PtSSe in P21/m, #11, freestanding sheet, 2-layer slab by optB88-vdW → electron affinity 4.84 eV
gamma-NOTa (001) surface, film thickness 12.8 Å by PBEsol → electron affinity 4.47 eV